Computed values

Compound & Symmetry & Case & Theory & Remark & Substitutional energy [eV] \\
\hline
La2IrGe3 & P6/mmm & Cu substituting for Ir, 1 in 4 & r2SCAN+D3(BJ)+SOC & - & 0.69 \\
α-Ta2C & - & Cd incorporated on the Ta sublattice (Cd_Ta), substituted fraction x = 1/18 & r2SCAN-L & doubtful: it includes the strain energy of another functional's geometry & 3.67 \\